formula  symmetry  system  method  remark  result
MgCuAs  -  (11-20) film, about 8 Å thick (on the ordered crystal's own axes), with Cd for the outermost Mg  r²SCAN  -  electron affinity 4.29 eV
orthorhombic InTl$_2$Hg$_3$Y$_3$Mg$_3$  Imm2  -  LDA  doubtful: it includes the strain energy of another functional's geometry  E$_f$ -0.49 eV/atom
tetragonal Mn$_4$CaGe$_6$(001) surface  I$\bar{4}$2m  t$_{film}$ = 13.1 Å  HSE06  doubtful: it includes the strain energy of another functional's geometry  surface energy 0.76 J/m2
tetragonal AuIr$_3$Ca$_2$Ge$_4$  P$\bar{4}$m2  point defect $\mathrm{V_{Au}}^{0}$, 40-atom supercell  r²SCAN  -  D(E) averaged from about 0.4 eV below to about 0.4 eV above E$_F$ 0.486 states/eV per atom
hexagonal NaO(11$\bar{2}$0) surface  P6$_3$/mmc  t$_{film}$ = 5.5 Å  HSE06  -  calculated lowest direct bandgap 2.871 eV
tetragonal AlGa$_3$In$_2$Sb$_6$  P$\bar{4}$m2  point defect $\mathrm{Si_{Sb}}$ (site 1 of 3), 1 out of 12  r²SCAN  -  a 4.409 Å; unit-cell parameter c 18.73 Å; ⟨d$_{NN}$⟩ (dopant site, 4-fold coordination) 2.464 Å; change in cell volume per atom -2.152 %
triclinic HMnCl$_3$  P$\bar{1}$  2D slab, N = 2 layers  r2SCAN+rVV10  not the ground state  net magnetization 1.00 μ_B/atom
Ni6Zn2Ge  P-62m  neutral Ge-on-Ni antisite (12-fold site), 27-atom cell, from the pure elements  LDA  doubtful: it includes the strain energy of another functional's geometry  energy of formation 0.19 eV